{"compound": "BaCaMo₄O₈", "space_group": "Amm2, orthorhombic", "system": "+3.6% [001] uniaxial strain", "method": "r2SCAN+SOC", "near-Fermi-level density of states (DOS, window half-width ≈ 0.4 eV) [states/eV per atom]": 0.304, "strain energy Es [meV per atom]": 12.55, "uniaxial stress (+ tensile, − compressive) [GPa]": 9.411}
{"compound": "Ti₃NbPt₂", "space_group": "P4/mmm, tetragonal", "method": "PBEsol", "near-Fermi-level density of states (DOS, window half-width ≈ 0.4 eV) [states/eV per atom]": 1.148, "highest Γ-point phonon frequency of the simulation cell [1/cm]": 286.6}
{"compound": "Lu2InSn3O6", "space_group": "C2/m", "system": "-3% biaxial strain in the (010) plane", "method": "r2SCAN", "near-Fermi-level density of states (DOS, window half-width ≈ 0.4 eV) [states/eV per atom]": 0.122, "avg. in-plane stress (+ = tension) [GPa]": -7.351}
{"compound": "zinc-blende GaBi", "space_group": "F-43m", "method": "WC", "near-Fermi-level density of states (DOS, window half-width ≈ 0.4 eV) [states/eV per atom]": 0.115}
{"compound": "MoRu", "space_group": "Pmmn, orthorhombic", "method": "BLYP", "near-Fermi-level density of states (DOS, window half-width ≈ 0.4 eV) [states/eV per atom]": 1.015}
{"compound": "CuAg₂SbTe₄", "space_group": "Cmmm, orthorhombic", "method": "HSE06", "near-Fermi-level density of states (DOS, window half-width ≈ 0.4 eV) [states/eV per atom]": 0.394, "highest Γ-point phonon frequency of the simulation cell [1/cm]": 141.4}
{"compound": "Co₄GaAl₂Sn", "space_group": "Pmmm, orthorhombic", "method": "LDA", "near-Fermi-level density of states (DOS, window half-width ≈ 0.4 eV) [states/eV per atom]": 0.585, "spin polarization near EF [%]": 12.00, "max. atomic spin moment ms [Bohr magnetons]": 0.609}
{"compound": "PdAl", "space_group": "R-3m, rhombohedral", "method": "r2SCAN+SOC", "near-Fermi-level density of states (DOS, window half-width ≈ 0.4 eV) [states/eV per atom]": 0.305}
{"compound": "BaInAu₂Zn₂", "space_group": "C2/m, monoclinic", "method": "PBEsol", "near-Fermi-level density of states (DOS, window half-width ≈ 0.4 eV) [states/eV per atom]": 0.438, "highest Γ-point phonon frequency of the simulation cell [1/cm]": 180.5}
{"compound": "Fe₂Al₃", "space_group": "P-3m1, trigonal", "method": "WC", "near-Fermi-level density of states (DOS, window half-width ≈ 0.4 eV) [states/eV per atom]": 0.719, "max. atomic spin moment ms [Bohr magnetons]": 1.771}
{"compound": "IrNi2InC", "space_group": "P4/mmm", "method": "HSE06", "near-Fermi-level density of states (DOS, window half-width ≈ 0.4 eV) [states/eV per atom]": 0.301, "highest Γ-point phonon frequency of the simulation cell [1/cm]": 876.8}
{"compound": "WCoNiSi₃", "space_group": "Pmm2, orthorhombic", "method": "PBEsol", "near-Fermi-level density of states (DOS, window half-width ≈ 0.4 eV) [states/eV per atom]": 0.604}
{"compound": "VMoP₂", "space_group": "Pmm2, orthorhombic", "system": "periodic 3/3 multilayer", "method": "PBEsol+SOC", "near-Fermi-level density of states (DOS, window half-width ≈ 0.4 eV) [states/eV per atom]": 0.509}
{"compound": "Ti₂CoAl₈", "space_group": "P4/mmm, tetragonal", "method": "OFR2", "near-Fermi-level density of states (DOS, window half-width ≈ 0.4 eV) [states/eV per atom]": 0.454}
{"compound": "Mg3ZnSi2", "space_group": "Pn-3m", "method": "LDA", "near-Fermi-level density of states (DOS, window half-width ≈ 0.4 eV) [states/eV per atom]": 0.166, "highest Γ-point phonon frequency of the simulation cell [1/cm]": 363.3, "alloy formation enthalpy from the Fm-3m parent compounds Mg₂Si and Zn₂Si [meV per atom]": 27.49}
{"compound": "TaNb₂Mo₃", "space_group": "P2/m, monoclinic", "method": "rev-vdW-DF2", "near-Fermi-level density of states (DOS, window half-width ≈ 0.4 eV) [states/eV per atom]": 0.738}
{"compound": "SnSb₃", "space_group": "Pmm2, orthorhombic", "method": "r2SCAN", "near-Fermi-level density of states (DOS, window half-width ≈ 0.4 eV) [states/eV per atom]": 0.409}
{"compound": "TaPd₂Al", "space_group": "Cmmm, orthorhombic", "method": "PBEsol", "near-Fermi-level density of states (DOS, window half-width ≈ 0.4 eV) [states/eV per atom]": 0.599, "highest Γ-point phonon frequency of the simulation cell [1/cm]": 328.3}
{"compound": "Co₄HfZrGe₄", "space_group": "Cmmm, orthorhombic", "method": "WC", "near-Fermi-level density of states (DOS, window half-width ≈ 0.4 eV) [states/eV per atom]": 0.692}
{"compound": "TaMoC₂", "space_group": "P-6, hexagonal", "system": "lattice fixed to that of TaNbC₂", "method": "SOGGA", "near-Fermi-level density of states (DOS, window half-width ≈ 0.4 eV) [states/eV per atom]": 0.394}
{"compound": "Sc₆Ir₃NiPd₂", "space_group": "Cmmm, orthorhombic", "method": "TM", "near-Fermi-level density of states (DOS, window half-width ≈ 0.4 eV) [states/eV per atom]": 0.542, "alloy formation enthalpy from the P4/mmm parent compounds Sc₂IrPd and Sc₂IrNi [meV per atom]": 7.214}
{"compound": "TiMoGeC₃", "space_group": "P3m1, trigonal", "system": "lattice fixed to that of TiMoSiC₃", "method": "r2SCAN", "near-Fermi-level density of states (DOS, window half-width ≈ 0.4 eV) [states/eV per atom]": 0.162}
{"compound": "GaAl₃N₃As", "space_group": "Pm, monoclinic", "method": "r2SCAN", "near-Fermi-level density of states (DOS, window half-width ≈ 0.4 eV) [states/eV per atom]": 0.043}
{"compound": "BaAu₂AlGe", "space_group": "F222, orthorhombic", "method": "r2SCAN", "near-Fermi-level density of states (DOS, window half-width ≈ 0.4 eV) [states/eV per atom]": 0.417, "highest Γ-point phonon frequency of the simulation cell [1/cm]": 226.6}